Computed values

1. structure obtained from a monolayer of MoS<sub>2</sub> by exchanging 11.5 S/nm² for 2 O apiece, 1.40 nm² cell: r2SCAN+rVV10 (remark: a rebuilt layer, which a real surface needn't reach; from a provisional projection) initial-state average ICOHP of the back bonds to S left unbroken, for surface Mo that gains 2 added O neighbors -3.46 eV, ⟨ICOHP⟩ of intact Mo–S backbonds, after modification, surface Mo with 2 added O -5.70 eV